Task: estimate the r²SCAN+D3(BJ) result for BaCaO20 (I4/mmm).
Answer: volume 15.2 Å³ per atom